First-principles data

## α-tellurium dioxide, substitutional Pd on the Te site (Pd_Te)
r2SCAN results
remark: the spin is unsure; this charge state isn't settled
Pd site-projected magnetic moment inside the PAW augmentation sphere, defect charge +3: 0.55 Bohr magnetons
Pd site-projected magnetic moment inside the PAW augmentation sphere, defect charge +1: 0.38 Bohr magnetons
Pd site-projected magnetic moment inside the PAW augmentation sphere, defect charge -1: 0.44 Bohr magnetons
Pd site-projected magnetic moment inside the PAW augmentation sphere, defect charge -3: 0.72 Bohr magnetons